DFT results

indium(III) nitride (space group P6$_{3}$mc, #186), threading edge (a-type) dislocation, Burgers vector 1/3⟨11-20⟩, line along [0001], glide plane (1-100), core structure: 4 ring, dipole array with cores 20 Å apart / HSE06 on r2SCAN geometries (remark: not checked against measurements; the cell has little or no gap, so it may not be converged) / dislocation line energy (core + elastic): 1.740 eV/Å